Computed values

rev-vdW-DF2 predicts that SiMeCl3 adsorbed on bare NiSi(010), in the setting Pnma, whose b is the shortest axis (coverage 0.89 per nm², intact) (remark: not checked against measurements; may include a relaxation of the slab itself; the thin slab distorts; the surface is metastable, as it has a lower form; at best metastable, as a reacted form is lower in r2SCAN+rVV10) has an adsorption energy (negative if bound) of -1.18 eV.
RPBE//rev-vdW-DF2 gives adsorbed BH₃ on Mo(110) with preadsorbed B at 23.2 atoms/nm² (1.12 nm² cell) (remark: the same calculation in rev-vdW-DF2 missed its lab check on clean surfaces) an adsorption energy (negative if bound) of -1.52 eV and a change in adsorption energy from the clean surface (positive if weaker) of 0.92 eV.
HSE06-D3//r²SCAN+rVV10 predicts that NH3 adsorbed on α-cristobalite SiO2(101) with 4.9 Cl per nm² (coverage 0.61 per nm², intact) (remark: not checked against measurements) has an adsorption energy (negative if bound) of -0.26 eV.
HSE06-D3//r²SCAN+rVV10 predicts that Cl adatom on H-terminated Si(111) (one H per top-layer Si atom) (coverage 0.87 per nm²) (remark: not checked against measurements; a bond of the surface opens) has an adsorption energy (negative if bound) of -1.57 eV and an adsorption energy (against half a free Cl2 molecule) of -0.25 eV.
rev-vdW-DF2 gives adsorbed SiClF₃ on Si-terminated tetragonal WSi₂(112) (remark: this method missed its lab check) an adsorption energy (negative if bound) of -0.28 eV and a formation energy (against HF(g), SiH4(g), HCl(g) and H2(g)) of -4.92 eV.
RPA+rSE@PBEsol//r²SCAN+rVV10 gives acetic acid adsorbed on bare monoclinic HfO2(001) (coverage 0.95 per nm², intact) (remark: not checked against measurements; the surface is metastable, as it has a lower form; at best metastable, as a reacted form is lower in r2SCAN+rVV10; a bond of the surface opens) an adsorption energy (negative if bound) of -2.80 eV.
RPBE//rev-vdW-DF2 gives Al(CH3)3 adsorbed on Rh(211) (remark: the same calculation in rev-vdW-DF2 missed its lab check; some starts fell apart, so it may be short-lived) an adsorption energy (negative if bound) of -0.77 eV and a formation energy (against Al(s), CH4(g) and H2(g)) of 1.34 eV.
r²SCAN+rVV10 gives GaMe2(OiPr) adsorbed on hydroxylated α-Al2O3(0001), with 15.3 bridging OH per nm² (coverage 0.73 per nm², intact) (remark: not checked against measurements; counts from the monomer, though the vapour can be largely dimers) an adsorption energy (negative if bound) of -1.82 eV.
r²SCAN+rVV10 gives HfCp(NMe2)3 adsorbed on a free monolayer of WSe2 (coverage 0.66 per nm², intact) (remark: not checked against measurements) an adsorption energy (negative if bound) of -0.75 eV.
r²SCAN+rVV10 gives MoO₂Cl₂ adsorbed on hydroxylated anatase TiO₂(001) with 4.7 × 10¹⁴ terminal OH per cm² (coverage 0.78 per nm², intact) (remark: not checked against measurements; distant slab atoms move, so it may depend on the cell's size; the real surface's reconstruction is left out) an adsorption energy (negative if bound) of -1.28 eV.
RPBE-D3//r²SCAN+rVV10 gives BF₃ on fluorinated wurtzite ZnO(101̄0) with 11.9 F/nm² (coverage 0.75 per nm², intact) (remark: not checked against measurements; the surface is metastable, as it has a lower form) an adsorption energy (negative if bound) of -0.44 eV.
r²SCAN+rVV10 predicts that CH₄/MgO(100), clean surface (coverage 0.71 per nm², intact) has an adsorption energy (negative if bound) of -0.18 eV.
vdW-DF2 gives BuOH adsorbed on TiN(111), with a full layer of O in the places of the next N (coverage 1.08 per nm², intact) (remark: not checked against measurements; an idealized termination; a bond of the surface opens) an adsorption energy (negative if bound) of -1.24 eV.
RPBE-D3//r²SCAN+rVV10 predicts that trisilylamine adsorbed on amorphous InGaZnO4 with 6.9 OH per nm² (coverage 0.86 per nm², intact) (remark: not checked against measurements; one small patch, and a learned potential made the glass; the surface is metastable, as it has a lower form; at best metastable, as a reacted form is lower in r2SCAN+rVV10) has an adsorption energy (negative if bound) of -0.63 eV.
r²SCAN+rVV10//rev-vdW-DF2 gives NO adsorbed on Ru(0001) precovered with 1.3 PhEt per nm² (1.59 nm² cell, PhEt: ethylbenzene) (remark: the same calculation in rev-vdW-DF2 missed its lab check on clean surfaces) an adsorption energy (negative if bound) of -3.08 eV.
r²SCAN+rVV10 gives HCl on NH₂/H-terminated AlN(101̄0), one NH₂ per top Al and one H per top N (coverage 1.08 per nm², intact) (remark: not checked against measurements; at best metastable, as a reacted form is lower in r2SCAN+rVV10) an adsorption energy (negative if bound) of -0.18 eV.
RPA@PBEsol//r²SCAN+rVV10 gives NH₃ adsorbed on H-terminated 4H-SiC(0001̄), with one H on each top C atom (coverage 1.02 per nm², intact) (remark: not checked against measurements) an adsorption energy (negative if bound) of -0.08 eV.
ωB97M-V//r²SCAN+rVV10 gives TaCl5 adsorbed on hydroxylated monoclinic ZrO2(-111), with 4.5 bridging OH per nm² (coverage 0.75 per nm², intact) (remark: not checked against measurements; a bond of the surface opens) an adsorption energy (negative if bound) of -3.19 eV.
rev-vdW-DF2 gives EtSH adsorbed on bare C54-TiSi2(001) (coverage 0.64 per nm², intact) (remark: not checked against measurements; the thin slab distorts; the surface is metastable, as it has a lower form) an adsorption energy (negative if bound) of -1.17 eV.
ωB97M-V//r²SCAN+rVV10 gives Mo(C₆H₆)₂ on β-Si₃N₄(0001) (6.0 F/nm², 6.0 NH/nm²) (coverage 0.67 per nm², intact) (remark: not checked against measurements) an adsorption energy (negative if bound) of -0.60 eV.
RPBE-D3//r²SCAN+rVV10 predicts that H2O adsorbed on fluorinated bixbyite In2O3(111), with 3.4 bridging F per nm² (coverage 0.56 per nm², intact) (remark: not checked against measurements) has an adsorption energy (negative if bound) of -0.88 eV.
rev-vdW-DF2 gives Ir(acac)3 adsorbed on Ir(211) (acac: acetylacetonate) (remark: this method missed its lab check) an adsorption energy (negative if bound) of -3.22 eV and a formation energy (against Ir(s), CH4(g), H2O(g) and H2(g)) of 14.06 eV.
vdW-DF2 predicts that SiH₃/NiAl(110), clean surface (coverage 1.08 per nm², intact) (remark: the same calculation in r2SCAN+rVV10 missed its lab check) has an adsorption energy (negative if bound) of -1.69 eV.
rev-vdW-DF2 predicts that AlH2(MeCp) adsorbed on Al/Sc-terminated Al3Sc(111) (remark: this method missed its lab check; some starts fell apart, so it may be short-lived) has an adsorption energy (negative if bound) of -1.81 eV and a formation energy (against Al(s), CH4(g) and H2(g)) of 5.28 eV.
vdW-DF2 predicts that CF₂ adsorbate on the clean (110) surface of tungsten (coverage 0.88 per nm², intact) (remark: the same calculation in r2SCAN+rVV10 missed its lab check; at best metastable, as a reacted form is lower in r2SCAN+rVV10) has an adsorption energy (negative if bound) of -1.99 eV.
optB88-vdW//rev-vdW-DF2 predicts that Br adatom on Si-terminated Mo₃Si(110) (remark: the same calculation in rev-vdW-DF2 missed its lab check) has an adsorption energy (negative if bound) of -2.93 eV and a formation energy (against HBr(g) and H2(g)) of -1.30 eV.
rev-vdW-DF2//r²SCAN+rVV10 gives CF4 adsorbed on Si0.5Ge0.5(100)-(2×1), with one H on each dimer atom (coverage 0.82 per nm², intact) (remark: not checked against measurements; one random arrangement of the alloy) an adsorption energy (negative if bound) of -0.15 eV.